Simulation summary

* PuSnBr₅ (space group P-1): r2SCAN+rVV10 μ_0M_s 0.25 T